Pt<sub>2</sub>Xe<sub>3</sub>F<sub>14</sub> (space group P-1) by r2SCAN+D4 -> V/N 19.4 Å^3/atom
ordered Hf<sub>0.5</sub>Zr<sub>0.5</sub>Br<sub>2</sub> (space group Pmn2<sub>1</sub>) by HSE06 -> calculated band gap E<sub>g</sub> 1.07 eV
NiF<sub>2</sub> (nickel fluoride) (space group R-3m) by HSE06 -> calculated band gap E<sub>g</sub> 6.13 eV [measured: NiF2 (P42/mnm): band gap 9.0 eV]
TiNbVAl (space group F-43m) by r2SCAN -> formation energy per atom -0.28 eV atom⁻¹